DFT results

1. Rh2RuTe6 (space group C2/m): r2SCAN+rVV10 formation energy -0.4 eV per atom